Computed values

* WTiO4, (110) film, about 7 Å thick ({100} on the underlying tetragonal axes), with Se for the outermost O: r2SCAN E_vac − E_CBM 5.16 eV
* (100) ordered Hg0.4Zn0.6Se surface (Imm2), 4.1 Å film: HSE06 average nearest-neighbor distance 2.429 Å, film thickness (nucleus to nucleus) 2.911 Å, minimum atomic pair distance r_min 2.382 Å
* ordered MoS0.5Te1.5 (C2/m), sheet, 1 layer: HISS+SOC (remark: doubtful) E_vac − E_CBM 4.21 eV
* B5N3PAs (Imm2): LDA calculated widest band gap in the vicinity of the Fermi level 0.465 eV, calculated ε(lowest unoccupied) − ε(highest occupied) 0.465 eV
* InGaSeTe (P6_3mc): PET-MAD-S 1.6+D3(BJ) (machine-learned potential) volume per atom 29.8 Å3/atom
* Cd5SeTe4 (Imm2): PBEsol K0 43 GPa
* Ba2CaBiO6 (R-3), cadmium at the calcium position (CdCa), 1 in 4: r2SCAN+SOC substitutional energy 4.09 eV
* Sr5Sn2 (C2/c): PET-OMat-S (machine-learned potential) K0 20 GPa
* ScPd7Ge2, (100) film, about 8 Å thick (on the ordered crystal's own axes), with Pt for the outermost Pd: HSE06 electronic DOS in a window of about ±0.2 eV centered on the Fermi energy 0.263 states/eV per atom
* U2Co3Si (P6_3/mmc): r2SCAN magnetic moment per atom 0.39 μB/atom
* rock-salt ZrN (Fm-3m), indium at the zirconium position (InZr), 1 in 16: HSE06 substitutional energy 5.27 eV
* La2Co5IrRh4 (C2/m): MACE-MPA-0 (machine-learned potential) polycrystalline shear modulus in the Voigt-Reuss-Hill approximation 51.45 GPa, VRH-averaged elastic modulus E 137.8 GPa, max. Γ phonon freq. (computed cell) 236.8 cm-1, enthalpy of mixing ΔH_mix from the P6/mmm end members LaIr3Rh2 and LaCo3Rh2 -6.550 meV atom⁻¹, polycrystalline Poisson's ratio ν (Hill average) 0.340, speed of sound (longitudinal, polycrystalline) 4.607 km s⁻¹
* RhBi2 (P-1), (010) surface, 12.8 Å film: HSE06 E_vac − EF 4.25 eV
* (100) La3AuAg3 surface (Imm2), 9.3 Å film: r2SCAN surface energy σ 0.89 J/m2
* (010) MnFe6Al5 surface (Cmmm), 6.0 Å film: PBEsol+DMFT maximum dynamically screened moment of a d shell in the paramagnetic state 2.050 μB, largest equal-time local magnetic moment of any d shell 2.668 μB
* ZrTiMoPd (F-43m), neutral Ti vacancy, 32-atom cell: r2SCAN mean radial displacement of the defect's first coordination shell (positive outward) 0.024 Å, maximum atomic displacement in the host lattice 0.051 Å
* Os5Ru4As6 (R3): HSE06 electronic DOS in a window of about ±0.4 eV centered on the Fermi energy 0.505 states/eV per atom
* chalcopyrite CuBSe2 (I-42d), sodium at the copper position (NaCu), 1 in 8: LDA (remark: doubtful: it includes the strain energy of another functional's geometry) substitutional energy -0.86 eV
* Sn4C2AsSe (Amm2): HSE06 calculated bandgap 0.00 eV
* La4PtSeS2 (P2/m), Te substituting for Se, 1 in 4: r2SCAN+SOC (remark: doubtful: it includes the strain energy of another functional's geometry) substitutional energy 1.19 eV
* (100) Ta4Ru surface (I4/m), 10.8 Å film: PBEsol E_vac − EF 3.91 eV
* (311) L12 TiCo3 surface (Pm-3m), 6.4 Å film: EV93 (remark: doubtful) magnetic moment per atom 0.79 μB/atom
* H4Hg2N2BrCl (Pmm2): HSE06+D3 (remark: doubtful: two programs disagree under rev-vdW-DF2) mean separation ⟨d⟩ between chlorine and its 2 closest neighbors 2.383 Å
* Au7Bi (Fm-3m), neutral hydrogen at an interstitial site (H_i), 32-atom cell, Au-rich: MS-B86bl (remark: doubtful: it includes the strain energy of another functional's geometry) E_form 0.77 eV
* (11-20) RbCdIrCl6 surface (P312), 13.0 Å film: HSE06 average nearest-neighbor distance 2.450 Å, film thickness (nucleus to nucleus) 12.82 Å, minimum atomic pair distance r_min 2.236 Å
* Sc6AlSn (P4/mmm), antimony at the tin position (SbSn), 1 in 4: PBEsol substitutional energy -0.19 eV
* PbTiO3 (P2_1/m), antimony at the lead position (SbPb), 1 in 6: PBEsol (remark: doubtful: the moment doesn't fit the electron count, so bands are partly filled on this k-mesh) total spin magnetic moment of the cell 0.710 μB, largest atomic spin magnetic moment 0.116 μB
* B7P3As2Sb2 (R3m): GFN1-xTB (tight binding) calculated widest band gap in the vicinity of the Fermi level 0.899 eV, calculated ε(lowest unoccupied) − ε(highest occupied) 0.899 eV
* HgFeC4N4S4 (I-4), bromine at the sulfur position (BrS), 1 in 8: PBEsol+DMFT maximum dynamically screened moment of a d shell in the paramagnetic state 3.658 μB, largest equal-time local magnetic moment of any d shell 3.726 μB
* U4Re7Si6 (Im-3m), neutral native silicon interstitial (Si_i), 34-atom cell: BEEF-vdW electronic DOS in a window of about ±0.4 eV centered on the Fermi energy 0.964 states/eV per atom
* YSi2, (110) film, about 8 Å thick, with Lu for the outermost Y: LDA E_vac − EF 4.14 eV
* ordered MoSe1.75S0.25 (R3m), sheet, 1 layer: r2SCAN+rVV10 calculated bandgap 1.69 eV